{"formula": "Tl₃SbS₃", "sg": "R3m", "xc": "r²SCAN+rVV10 and r²SCAN", "remark": "signs depend on the cell's orientation", "piezoelectric stress coefficient (e15) [C/m²]": 0.18, "piezoelectric stress coefficient (e22) [C/m²]": -0.04, "piezoelectric stress coefficient (e31) [C/m²]": 0.17, "piezoelectric stress coefficient (e33) [C/m²]": 0.27}
{"formula": "ZnGaAlTe₄", "sg": "I4̄", "xc": "r²SCAN+rVV10", "volume [Å³ per atom]": 30.3}
{"formula": "La₂CuZnAs₂O₂", "sg": "P4̄m2", "case": "at 600 K", "xc": "r2SCAN", "median speed (heat carriers along the best direction) [km/s]": 2.0, "median lifetime (heat carriers along the best direction) [ps]": 2.7}
{"formula": "KNaGdNbO₅", "sg": "P4/nmm", "xc": "r2SCAN", "isochoric specific heat at 298 K [J/(g K)]": 0.462}